Calculated properties

Calculations on trigonal ordered Cd0.5Zn0.5O in P3m1 (ε_biax = -0.75% in the (0001) plane) with GGA-PBE yield an elastic strain energy of 0.721 meV/atom and an average of the two in-plane principal stresses (tension taken as positive) of -1.059 GPa.